First-principles data

r2SCAN+rVV10 predicts that TlMn3GaO8 [R-3m] has a bulk modulus of 66 GPa. r²SCAN gives dizirconium silicide [I4/mcm, #140] a bulk modulus of 132 GPa. r²SCAN gives GdHfF₇ [P2₁, #4] a bulk modulus of 53 GPa. r2SCAN+rVV10 gives PbZnF₆ [R-3, #148] a bulk modulus of 37 GPa. r²SCAN gives cubic perovskite barium ruthenium trioxide a bulk modulus of 175 GPa. PBE gives rock-salt NaF [Fm-3m] a bulk modulus of 45 GPa. When NaF (Fm-3m) is measured, the bulk modulus is 49 GPa (cubic, polycrystal, 293 K). r²SCAN gives Gd₃CdN [Pm-3m, #221] a bulk modulus of 79 GPa. r2SCAN+rVV10 gives Pb₆Mg₂Ge₁₁O₃₀ [P3, #143] a bulk modulus of 60 GPa.